Calculated properties

| Compound | Space group | System | Method | Remark | Result |
|---|---|---|---|---|---|
| TiTaCo3Ag | R3m | - | HISS | - | magnetic moment per atom 1.14 μ_B/atom |
| Ag4 S6 Se1 Te1 Tl4 | P1, #1 | - | r2SCAN | - | lattice parameter along the a axis 7.312 Å; lattice parameter b 7.355 Å; c 8.532 Å; mass per unit volume 6.304 g/cm3; average distance from each atom to its closest neighbor 2.567 Å |
| CsRbOsO4 | I-4 | - | PBEsol | - | Hill shear modulus 3.31 GPa; VRH Young's modulus 9.27 GPa; elastic constant C11 26.60 GPa; elastic constant C12 12.37 GPa; elastic constant C13 11.14 GPa |
| B1 Cl5 Ge1 H3 N1 Si1 | P2_1/m, #11 | P = 2 GPa | r2SCAN+D3(BJ) | - | directionally averaged hole effective mass (harmonic mean) 2.130 m_0 |
| Al5 Hf1 N6 | C2/m, #12 | - | PET-OMat-S (machine-learned potential) | without LO-TO splitting | highest phonon wavenumber at q = 0 (without LO–TO splitting) 734 cm^-1 |
| Pt2 Si3 | P6_3/mmc, #194 | (10-10) in-plane biaxial strain of +3% | PBEsol | - | cell volume per atom 16.2 Å³/atom |
| B1 C3 V6 | R3, #146 | - | PET-OMAD-S (machine-learned potential) | - | lowest optical phonon frequency at Γ (imaginary shown as negative) 211.9 cm^-1 |
| Al1 Ge1 Pt2 Sr1 | P4/nmm, #129 | - | r2SCAN | - | ΔEf -0.97 eV/atom |
| B3 N1 P2 | P3m1, #156 | - | PBEsol | - | directionally averaged hole effective mass (harmonic mean) 0.308 m_0; Hill shear modulus 153.9 GPa; VRH Young's modulus 366.6 GPa; elastic constant C11 376.6 GPa; elastic constant C12 121.8 GPa |
| H2 O6 P2 Zr1 | P-3m1, #164 | (0001) in-plane biaxial strain of +0.8% | HLE17 | doubtful | directionally averaged hole effective mass (harmonic mean) 2.429 m_0 |
| Cd1 Pb4 Se2 Te3 | R3m, #160 | - | HSE06 | - | theoretical min. direct gap 1.312 eV; directionally averaged hole effective mass (harmonic mean) 0.566 m_0 |
| C6H14Fe2N4O4Se2 | P-1, #2 | - | optB88-vdW+U | doubtful | conduction-band effective mass 8.63 m_0 |